Calculations on vacancy-mediated migration of sodium in IrAl (Pm-3m) (on Al's site, paired with a vacancy of Al) with r2SCAN (remark: not checked against measurements; the ideal crystal is unstable in this method; an upper bound; activation energies built on it missed their lab check) yield a migration barrier (in all three dimensions) of 2.51 eV and a top of the highest hop in which the guest moves (above the lowest guest-vacancy pair) of 2.43 eV.
With HSE06 on r²SCAN geometries, we obtain for an In atom (bonded to 5 O and 1 H; to 6 O without the defect; 2.27 Å from the defect) at interstitial H (charge -1; as H on metal; nearest metals In at 1.8 Å, In at 2.3 Å, In at 2.4 Å, In at 3.6 Å and In at 3.7 Å) in amorphous In-Zn oxide (In:Zn = 5:1) (remark: such values missed their lab check, which had only other elements; a learned potential made the glass; usually not the lowest form at this charge; includes a lasting rearrangement of the glass; the sign means little, as η is near 1) a quadrupole coupling C_Q of ¹¹⁵In of 162 MHz.
Calculations on an In atom (bonded to 6 O at 2.14 to 2.37 Å) in amorphous In-Zn oxide (In:Zn = 1:1) (defect-free, quenched sample 6) with HSE06 on r²SCAN geometries (remark: such values missed their lab check, which had only other elements; a learned potential made the glass) yield a quadrupole coupling C_Q of ¹¹⁵In of -116 MHz.
With TASK on r²SCAN geometries, we obtain for In-substituted cubic ZnS (F-43m) ([In] = 8.0×10²⁰ cm⁻³, 3.12% of Zn sites) (periodic array of neutral dopants, at the undoped r2SCAN lattice, no spin-orbit coupling) (remark: not checked against measurements) a calculated mean energy of the majority-spin In s level in the gap (above the valence band edge) of 2.81 eV, a calculated bottom of the majority-spin In s level in the gap (above the valence band edge) of 2.70 eV, a calculated top of the majority-spin In s level in the gap (above the valence band edge) of 2.85 eV, a filling of the majority-spin In s level in the gap of 100 % and a share on In of the majority-spin In s level in the gap of 37 %.